We ran rev-vdW-DF2 on an ordered monolayer of the thiol C2H6S (R-SH → RS* + ½ H2, R = ethyl) on bare (110) surface of RuAl (packing density 3.19 molecules/nm², 2 per supercell) (remark: this kind of calculation missed its lab check; r2SCAN+rVV10's magnetism here may be an artefact) and found that its monolayer thickness (from the uncoated surface's top atom to the molecules', not counting H) is 4.1 Å.

We ran HSE06//r2SCAN+rVV10 on (11̄02)-oriented α-phase Al₂O₃ (initially adsorbate-free) with 2 Br substituted per O removed, at 1.6 O removed per nm² (1.22 nm^2 surface supercell) (remark: a rebuilt layer, which a real surface needn't reach) and found that its highest occupied level of the slab's upper half (relative to vacuum) is -7.71 eV and its lowest unoccupied level of the slab's upper half (relative to vacuum) is -2.23 eV.

When the band of the symmetric C-H stretch of CH2 bonded to two C (one mode per cell) at the reacting site after the step N-H* + Ru(EtCp)(dmpd) → N-Ru(EtCp)* + Hdmpd (dmpd = 2,4-dimethylpentadienyl) on β-Si3N4(0001) with 6.0 NH2 and 6.0 NH per nm² (1.5 nm² cell) is calculated with rev-vdW-DF2 (remark: the product may have lower forms), the mean length of the stretching bonds is 1.108 Å.

When the (Hf_In + Fᵢ) complex in bixbyite In₂O₃ (charge +1, spin 1/2, on the In site with 6 O at a mean 2.19 Å, about C1 symmetry, nucleus: O with 1 Hf at 2.15 Å and 3 In at 2.19 to 2.22 Å, 2.58 Å from the atom with the most spin) is calculated with PBEsol on HSE06 geometries (remark: a lower, rearranged state exists), the isotropic ¹⁷O hyperfine coupling a is -3.34 MHz, the axial ¹⁷O hyperfine coupling b (A∥ = a + 2b) is -10.2 MHz, the quadrupole coupling eQVzz/h of ¹⁷O is -0.98 MHz and the net spin on the atom (in its Voronoi cell) is 0.061 electrons.

When H diffusion along the coincidence interface of W(001) with TiN(001) (8:9 coincidence cell, rotation angle 45°, TiN strained by -0.2% and -0.2%) is calculated with r²SCAN (remark: this method missed its lab check; an idealized interface), the activation energy including any defect formation (along [010]) is 0.52 eV, the activation energy including any defect formation (along [-100]) is 0.52 eV, the activation energy in the easiest direction minus the bulk's is 0.30 eV and the activation energy in the easiest direction minus the bulk's, plus the segregation energy is -0.92 eV.

We ran LDA on r2SCAN+rVV10 geometries on a freestanding Hf₀.₅Zr₀.₅O₂ membrane with (201) faces and 8 cation layers, derived from the antipolar orthorhombic Pbca polymorph (Miller indices referred to a 10.0 × 5.2 × 5.1 Å cell, alternating Hf and Zr planes, 3 H₂O adsorbed per 75 Å² cell on each surface) (remark: not checked against measurements; sensitive to the arrangement of H) and found that its magnitude of the difference between its faces' vacuum levels is 0.37 eV.

We ran B3LYP-D4/C-PCM with no outer waters on [Pd(C₃H₂O₄)₂]²⁻ in aqueous solution (square planar, singlet, ligand bound by 4 carboxyl O; ligand, in any protonation state: malonate) and found that its bond length from Pd to the ligand's carboxyl O is 2.021 Å.

We ran DD-PBE0 on HSE06 geometries on the (C_Ge + N_Ge) complex in Ge (q = -2, S = 1/2, approximately C1 symmetry, experimental lattice) (remark: probably depends on the cell's size) and found that its net spin on all the C atoms is 0.00 electrons, its net spin on all the Ge atoms is 1.00 electrons and its net spin on all the N atoms is 0.00 electrons.

When the (Na_Zn + Na_Zn) complex in ZnO (charge -1, spin 1/2, about Cs symmetry, nucleus: Na with 4 O at 2.15 to 2.25 Å, part of the defect, 2.25 Å from the atom with the most spin) is calculated with DD-PBE0 on HSE06 geometries (remark: the isotropic part lacks core polarization), the isotropic ²³Na hyperfine coupling a is -4.63 MHz and the axial ²³Na hyperfine coupling b (A∥ = a + 2b) is 3.74 MHz.

We ran PBEsol on perovskite CaTiO3 with 2 Na for Ca and 2 Ta for Ti in 8 formula units (one quasi-random cell, stress-free) (remark: not checked against measurements; the perovskite cell's tilts and polarity may come from its cation order) and found that its energy relative to 0.75 perovskite CaTiO3 + 0.25 perovskite NaTaO3 is 36.5 meV per formula unit.

We ran r2SCAN-D4//ωB97X-D3(BJ) on the gas-phase HfHI₃ + SiH₄ ligand-exchange product complex before dissociation into HfH₂I₂ and SiH₃I (multiplicity: singlet) (remark: not checked against measurements) and found that its enthalpy at 298 K relative to the separated reactants is 92.5 kJ/mol.

When atomic Cl adsorbed on Si-terminated tetragonal MoSi2(112) precovered with 3.6 (Cp) per nm² (cell cross-section 1.65 nm^2) is calculated with rev-vdW-DF2 (remark: this method missed its lab check on clean surfaces; the search may have missed a lower arrangement of the layer), the adsorption energy (negative if bound) is -3.42 eV.

We ran PBEsol on bulk diffusion of In in fcc Ir (remark: the same calculation in r2SCAN missed its lab check) and found that its migration barrier of the pair of substitutional In and a vacancy on Ir sites is 2.76 eV.

When interstitial hydrogen close to the interface of a-Al₂O₃ on 1L MoS₂ (0.4 Å into the monolayer MoS2 from interface 2, bonded to 1 S at charge +1, bonded to 1 S at charge -1) is calculated with HSE06+D3(BJ) (remark: one site in one model; shallow levels aren't counted), the stable charge with the Fermi level at the VBM of monolayer MoS2 is 1 e and the stable charge with the Fermi level at the CBM of monolayer MoS2 is -1 e.

We ran HISS on Ca on Hf's site next to interstitial F in monoclinic HfO2 (space group P21/c) (net spin 1 μB at charge -2 and 0 μB at charge -3, in a metastable form at charge -3) (remark: one charge is never the lowest (negative U); this method missed its lab check) and found that its transition level above valence band (-2/-3) is 2.87 eV and its transition level below conduction band (-2/-3) is 3.71 eV.

We ran r2SCAN+rVV10 on one Ne atom in GeSe₂ (amorphous) (most favorable site in one cell, center to nearest glass atom 3.58 Å before insertion, shortest contact after insertion 3.58 Å for Ne–Se) (remark: not checked against measurements; a learned potential made the glass) and found that its solution energy (from the free gas, negative if bound) is -0.13 eV and its zero-point correction to the solution energy is 0.01 eV.

We ran r2SCAN+rVV10 on r2SCAN geometries on interstitial Rh in amorphous Y₂Si₂O₇ (in charge state 0, mean value across supercells) (remark: not checked against measurements; a learned potential made the glass; a lower path may be missing) and found that its barrier to migrate 10 Å from its lowest site is 1.56 eV.

When the reaction Hf* + 4 F* + Ga(NMe2)3(g) → Hf vacancy + HfF3(NMe2)(g) + GaF(NMe2)2(g) at a top Hf atom (originally bonded to 6 F) on amorphous HfOF2 (1.39 nm² cell) is calculated with RPBE//r2SCAN+rVV10 (remark: r2SCAN+rVV10 missed its lab check on which materials etch; one site of one small amorphous model), the overall reaction energy per atom removed is 1.03 eV.

We ran ωB97M-V/SMD//B3LYP-D4 on the aqueous cleavage of the Si-N bond of Si(NH2)3-NH2 (a cluster model of silicon nitride) by HF (1 further explicit water, etchant at 1 mol/L, associative path) (remark: this method missed its lab check) and found that its electronic energy of the reactant complex relative to the separated reactants is -46.0 kJ/mol, its electronic energy of the first transition state relative to the separated reactants (Si-F forms) is -32.6 kJ/mol, its electronic energy of the first intermediate relative to the separated reactants (adduct) is -106.6 kJ/mol, its electronic energy of the second intermediate relative to the separated reactants (adduct) is -106.6 kJ/mol, its electronic energy of the second transition state relative to the separated reactants (Si-N breaks) is -78.0 kJ/mol and its electronic energy of the product complex relative to the separated reactants is -151.9 kJ/mol.

When gaseous Pt(NH2)3Cp is calculated with ωB97X-D3(BJ) (remark: a ground state's spin is unsure), the dipole moment is 3.03 D.

We ran r²SCAN on W_Al in RhAl (space group Pm3̄m, #221) (Δμ_i ≤ 0 and vacancy E_f ≥ 0 as the only bounds on the rich limits, no limits from other compounds) (remark: not checked against measurements) and found that its solution energy (Rh-rich, W from bulk W) is 1.85 eV and its solution energy (Al-rich, W from bulk W) is 3.63 eV.

We ran LAK on r2SCAN geometries on an In atom (with a share of the trapped electrons; neighbours O at 2.08, 2.10, 2.13 and 2.30 Å; nearest metal In at 2.94 Å; 3.59 Å from the defect) at interstitial H (charge -1; as a hydroxyl; nearest metals Zn at 2.3 Å, Zn at 2.4 Å, In at 2.5 Å, Zn at 2.7 Å and Ga at 2.8 Å) in a-InGaZnO (In:Ga:Zn = 5:1:3) (remark: such values missed their lab check, which had only other elements; a learned potential made the glass; the structure isn't a minimum in HSE06; it may ionize in a larger cell; metals trap two of the electrons, and in HSE06 such forms are almost never as stable as charge +1; includes a lasting rearrangement of the glass; the sign means little, as η is near 1) and found that its quadrupole coupling C_Q of ¹¹⁵In is 74 MHz and its field-gradient asymmetry η is 0.97.

When volume diffusion of silver in ruthenium is calculated with r²SCAN (remark: this method missed its lab check), the energy of the substitutional Ag above the most stable state of Ag there is 0.00 eV and the energy of the pair of substitutional Ag and a vacancy on Ru sites above the most stable state of Ag there is 2.43 eV.

We ran r2SCAN+rVV10 on single layer Sn₂SeTe of SnS type (upper: Sn and Se, lower: Sn and Te) (uniform polarization reversal at fixed lattice) (remark: not checked against measurements) and found that its switching barrier is 71.33 meV per 4-atom cell.